Simulation summary

compound  case  method  result
gaseous CoCp(PF3)  name: (cyclopentadienyl)(trifluorophosphine)cobalt  ωB97X-D3(BJ)  Co Hirshfeld charge 0.08 e; sum of Hirshfeld atomic charges over the C5H5 ligand -0.11 e; q_Hirshfeld(PF3) 0.02 e; Hirshfeld spin population on the Co atom 1.86; Hirshfeld spin density on the cyclopentadienyl ligand 0.14; Hirshfeld spin population on the trifluorophosphane ligand 0.00
gaseous Co(CO)2(NO)(py)⁻  doublet, in loosely held pieces, anion of: dicarbonyl(nitrosyl)(pyridine)cobalt  ωB97X-D3(BJ)  Co Hirshfeld charge -0.11 e; Hirshfeld spin population on the Co atom -0.77
gaseous Co(CO)(NO)(thf)⁻  doublet, in loosely held pieces, anion of: carbonyl(nitrosyl)(tetrahydrofuran)cobalt  ωB97X-D3(BJ)  Co Hirshfeld charge -0.10 e; Hirshfeld spin population on the Co atom -1.21
gaseous Co(MeCp)(chd)⁺  doublet, cation of: (1,3-cyclohexadiene)(methylcyclopentadienyl)cobalt  ωB97X-D3(BJ)  Co Hirshfeld charge 0.20 e; Hirshfeld charge on the MeCp ligand 0.32 e; Hirshfeld charge on the 1,3-cyclohexadiene ligand 0.48 e; Hirshfeld spin population on the Co atom 0.93; MeCp spin population (Hirshfeld) 0.01; Hirshfeld spin population on the 1,3-cyclohexadiene ligand 0.05